Simulation summary

We ran r2SCAN+rVV10 with HSE06 band edges on Sr-terminated SrZrO3(101) with a Pt(111) overlayer and found that its electron barrier is 2.51 eV.